When holes in brushite CaHPO4·2H2O is calculated with HSE06 + spin-orbit coupling (remark: The holes are so heavy that they may hop rather than move in bands, which the calculation assumes), the Seebeck coefficient at 900 K and a carrier concentration of 1e+18 cm⁻³ is 840 μV/K, the Seebeck coefficient at 900 K and a carrier concentration of 1e+19 cm⁻³ is 642 μV/K, the Seebeck coefficient at 900 K and a carrier concentration of 1e+20 cm⁻³ is 443 μV/K and the Seebeck coefficient at 900 K and a carrier concentration of 1e+21 cm⁻³ is 241 μV/K.
We ran r2SCAN on tetragonal Bi2Hf3Ni4Sb2 (I-42m) (at a temperature of 600 K) and found that its frequency ω at which the normalized cumulative κL reaches 50% is 43 1/cm and its frequency ω at which the normalized cumulative κL reaches 90% is 102 1/cm.
When cubic tantalum monoxide (Pm-3m) is calculated with r2SCAN, the highest phonon energy ħω_max is 80 meV.
When parascandolaite (potassium magnesium trifluoride) is calculated with r2SCAN, the wavenumber of the highest-lying longitudinal polar phonon is 567 1/cm.
We ran r2SCAN on rhombohedral InSScSe (R3m) (remark: signs depend on the cell's orientation) and found that its Pockels coefficient r33 is 22.6 pm/V, its Pockels coefficient r22 is -5.58 pm/V, its Pockels coefficient r13 is 2.29 pm/V and its Pockels coefficient r51 is -1.20 pm/V.
We ran r2SCAN on triclinic Ba3O6Sb2 (P-1) and found that its one-dimensional rms displacement of Ba atoms at 298 K is 0.117 Å, its one-dimensional rms displacement of Sb atoms at 298 K is 0.102 Å and its one-dimensional rms displacement of O atoms at 298 K is 0.153 Å.
When monoclinic O2SnV (C2/m) is calculated with r2SCAN+U, the magnetic moment per atom is 0.00 Bohr magnetons per atom.
When electron carriers in orthorhombic Ag2AlF5 (Immm) is calculated with HSE06 + spin-orbit coupling, the Seebeck coefficient at 900 K and a carrier concentration of 1e+18 cm⁻³ is -567 μV/K, the Seebeck coefficient at 900 K and a carrier concentration of 1e+19 cm⁻³ is -370 μV/K and the Seebeck coefficient at 900 K and a carrier concentration of 1e+20 cm⁻³ is -183 μV/K.